According to rev-vdW-DF2, the dissociation of adsorbed CH3Cl into adsorbed CH3 and Cl on Ir(111) (remark: a stray imaginary mode, so a lower structure may lie near; the program warned about an electronic state) has a stretched C-Cl bond length in the TS geometry (bond breaking) of 2.53 Å, a magnitude of the imaginary frequency at the transition state in the rigid-slab approximation of 329 cm⁻¹, a Bader charge on the adsorbate in the transition state (net) of -0.15 e and a ΔE_ZPE‡ for the forward reaction of -0.11 eV.